DFT results

With r2SCAN+rVV10, we obtain for C13H28N2O13 (space group P1) a bulk modulus divided by modulus of rigidity of 3.62, a longitudinal wave speed cL of 4.33 km s⁻¹, a vt of 1.95 km s⁻¹, a vm of 2.20 km s⁻¹, a Debye temperature (ΘD) of 330 K and a κL,min of 1.2 W/mK. Calculations on Mn1 Sr2 Te3 (space group Pnma) with r2SCAN+rVV10 yield a bulk modulus divided by modulus of rigidity of 1.86, a longitudinal wave speed cL of 3.47 km s⁻¹, a vt of 1.94 km s⁻¹, a vm of 2.16 km s⁻¹, a Debye temperature (ΘD) of 201 K and a κL,min of 0.40 W/mK. With r2SCAN+rVV10, we obtain for BaZr4S8 (space group R-3m) (remark: metallic, and in good metals electrons carry most of the heat) a bulk modulus divided by modulus of rigidity of 1.59, a longitudinal wave speed cL of 4.67 km s⁻¹, a vt of 2.73 km s⁻¹, a vm of 3.03 km s⁻¹, a Debye temperature (ΘD) of 302 K and a κL,min of 0.63 W/mK. With r2SCAN, we obtain for Ga1 Mn1 Ni2 (space group C2/m) (remark: metallic, and in good metals electrons carry most of the heat) a bulk modulus divided by modulus of rigidity of 2.33, a longitudinal wave speed cL of 5.60 km s⁻¹, a vt of 2.93 km s⁻¹, a vm of 3.28 km s⁻¹, a Debye temperature (ΘD) of 426 K and a κL,min of 1.2 W/mK. Calculations on N4 Na2 Np1 Pu1 (space group P2/m) with r2SCAN yield a bulk modulus divided by modulus of rigidity of 2.14, a longitudinal wave speed cL of 4.35 km s⁻¹, a vt of 2.33 km s⁻¹, a vm of 2.60 km s⁻¹, a Debye temperature (ΘD) of 316 K and a κL,min of 0.83 W/mK. With r2SCAN+rVV10, we obtain for B3 F12 Mg1 (space group P63/m) (remark: metallic, and in good metals electrons carry most of the heat) a bulk modulus divided by modulus of rigidity of 2.08, a longitudinal wave speed cL of 3.99 km s⁻¹, a vt of 2.16 km s⁻¹, a vm of 2.41 km s⁻¹, a Debye temperature (ΘD) of 320 K and a κL,min of 0.92 W/mK. With r2SCAN+rVV10, we obtain for O3 Sn2 (space group R-3) a bulk modulus divided by modulus of rigidity of 1.68, a longitudinal wave speed cL of 3.55 km s⁻¹, a vt of 2.04 km s⁻¹, a vm of 2.27 km s⁻¹, a Debye temperature (ΘD) of 264 K and a κL,min of 0.65 W/mK. Calculations on Pd1 Rh2 Y4 (space group R-3m) with r2SCAN (remark: metallic, and in good metals electrons carry most of the heat) yield a bulk modulus divided by modulus of rigidity of 2.69, a longitudinal wave speed cL of 4.36 km s⁻¹, a vt of 2.18 km s⁻¹, a vm of 2.44 km s⁻¹, a Debye temperature (ΘD) of 256 K and a κL,min of 0.60 W/mK. Calculations on Mo1 V1 W2 (space group Immm) with r2SCAN (remark: metallic, and in good metals electrons carry most of the heat) yield a bulk modulus divided by modulus of rigidity of 2.23, a longitudinal wave speed cL of 5.62 km s⁻¹, a vt of 2.98 km s⁻¹, a vm of 3.33 km s⁻¹, a Debye temperature (ΘD) of 400 K and a κL,min of 1.1 W/mK. Calculations on Cu1 Mn1 Sb2 Se5 (space group Cmc21) with r2SCAN+rVV10 (remark: metallic, and in good metals electrons carry most of the heat) yield a bulk modulus divided by modulus of rigidity of 1.87, a longitudinal wave speed cL of 2.89 km s⁻¹, a vt of 1.62 km s⁻¹, a vm of 1.80 km s⁻¹, a Debye temperature (ΘD) of 186 K and a κL,min of 0.41 W/mK. Calculations on Cr1 O8 S2 (space group P1) with r2SCAN+U yield a bulk modulus divided by modulus of rigidity of 1.82, a longitudinal wave speed cL of 5.27 km s⁻¹, a vt of 2.97 km s⁻¹, a vm of 3.30 km s⁻¹, a Debye temperature (ΘD) of 420 K and a κL,min of 1.1 W/mK. With r2SCAN, we obtain for Hf1 In1 Zn2 Zr1 (space group Amm2) (remark: metallic, and in good metals electrons carry most of the heat) a bulk modulus divided by modulus of rigidity of 1.66, a longitudinal wave speed cL of 4.72 km s⁻¹, a vt of 2.73 km s⁻¹, a vm of 3.03 km s⁻¹, a Debye temperature (ΘD) of 340 K and a κL,min of 0.81 W/mK. Calculations on Sn2Ge2O7 (space group P-1) with r2SCAN yield a bulk modulus divided by modulus of rigidity of 2.04, a longitudinal wave speed cL of 5.03 km s⁻¹, a vt of 2.74 km s⁻¹, a vm of 3.05 km s⁻¹, a Debye temperature (ΘD) of 381 K and a κL,min of 1.0 W/mK. Calculations on Cs2 Ge1 O13 P4 (space group P-1) with r2SCAN yield a bulk modulus divided by modulus of rigidity of 1.59, a longitudinal wave speed cL of 4.08 km s⁻¹, a vt of 2.39 km s⁻¹, a vm of 2.65 km s⁻¹, a Debye temperature (ΘD) of 317 K and a κL,min of 0.80 W/mK. With r2SCAN, we obtain for B2 Co1 Ir1 Sr1 (space group I-4m2) (remark: metallic, and in good metals electrons carry most of the heat) a bulk modulus divided by modulus of rigidity of 1.53, a longitudinal wave speed cL of 5.01 km s⁻¹, a vt of 2.96 km s⁻¹, a vm of 3.28 km s⁻¹, a Debye temperature (ΘD) of 395 K and a κL,min of 1.0 W/mK. Calculations on Al1 Ge3 La2 Rh4 (space group P-4m2) with r2SCAN (remark: metallic, and in good metals electrons carry most of the heat) yield a bulk modulus divided by modulus of rigidity of 3.69, a longitudinal wave speed cL of 4.72 km s⁻¹, a vt of 2.11 km s⁻¹, a vm of 2.38 km s⁻¹, a Debye temperature (ΘD) of 267 K and a κL,min of 0.71 W/mK.